Computed values

* cubic ZnSn3Te4 (zinc tin telluride) (Pm-3m): DFT-PBEsol (remark: doubtful) density of states within about 0.4 eV of the Fermi energy 0.199 states/eV per atom
* TiPdGe (P31m), neutral Ge vacancy (next to 3 Pd and 6 Ti), 27-atom cell: DFT-PBE density of states within about 0.4 eV of the Fermi energy 0.708 states/eV per atom
* rubidium sulfide, slab model of the (111) surface, about 9 Å thick, with Na for the outermost Rb: HSE06@PBE ionization potential (IP) 4.87 eV
* Heusler Ni2MnIn(110) slab, 4.2 Å film: RPBE density of states within about 0.2 eV of the Fermi energy 0.663 states/eV per atom, degree of spin polarisation around EF -14.31 %, largest atomic spin magnetic moment 3.912 μB